{"formula": "amorphous Si₀.₇₅Ge₀.₂₅O₂", "xc": "r2SCAN with HSE06's shift", "remark": "a learned potential made the glass", "calculated Tauc-plot optical bandgap [eV]": 6.18, "optical constant n at 633 nm": 1.487}
{"formula": "amorphous Al₀.₅Zn₀.₃₉B₀.₁₁O₁.₃₀₅", "xc": "r2SCAN+rVV10", "remark": "a learned potential made the glass", "density ρ [g cm⁻³]": 3.805, "elastic modulus [GPa]": 109, "average cation coordination number": 4.13, "avg. bond length [Å]": 1.829, "energy of formation from the elements [eV atom⁻¹]": -2.57}
{"formula": "amorphous In₀.₃₇Sn₀.₃Si₀.₂₂Zn₀.₁₁O₁.₇₀₅", "xc": "r2SCAN with HSE06's shift", "remark": "a learned potential made the glass", "optical constant n at 633 nm": 1.940}
{"formula": "amorphous hafnium silicon aluminum oxynitride (Si/(Hf+Si+Al) = 0.34, Al/(Hf+Si+Al) = 0.26, N/(N+O) = 0.5)", "xc": "r2SCAN+rVV10", "remark": "a learned potential made the glass", "density ρ [g cm⁻³]": 6.178, "elastic modulus [GPa]": 166, "average cation coordination number": 4.86, "avg. bond length [Å]": 1.955, "energy of formation from the elements [eV atom⁻¹]": -2.31}
{"formula": "amorphous In₀.₄Sn₀.₃₄Si₀.₂₆O₁.₈", "xc": "r2SCAN with HSE06's shift", "remark": "a learned potential made the glass", "optical constant n at 633 nm": 1.938}
{"formula": "amorphous Ge₀.₀₉As₀.₁₅Te₀.₅₆S₀.₂", "xc": "r2SCAN+rVV10", "remark": "a learned potential made the glass", "density ρ [g cm⁻³]": 4.836, "elastic modulus [GPa]": 18.8, "CN_avg": 2.43, "avg. bond length [Å]": 2.573, "energy of formation from the elements [eV atom⁻¹]": 0.0119}
{"formula": "amorphous aluminum silicon oxynitride (Si/(Al+Si) = 0.35, N/(N+O) = 0.18)", "xc": "r2SCAN with HSE06's shift", "remark": "a learned potential made the glass", "calculated Tauc-plot optical bandgap [eV]": 5.53, "optical constant n at 633 nm": 1.706}
{"formula": "amorphous La₀.₄₈Hf₀.₃₅Ti₀.₁₇O₁.₇₆", "xc": "r2SCAN meta-GGA", "remark": "a learned potential made the glass", "ε(0)": 21.3}